Computed values

With DFT (r2SCAN), we obtain for Mg substituting for Al at the Σ5 (310)[001] symmetric tilt grain boundary in CsCl-type IrAl (substituting on the most open Al site, one solute atom per 0.85 nm²) (remark: not checked against measurements) a ΔE_seg from a substitutional site in bulk IrAl (negative = attractive) of 0.04 eV.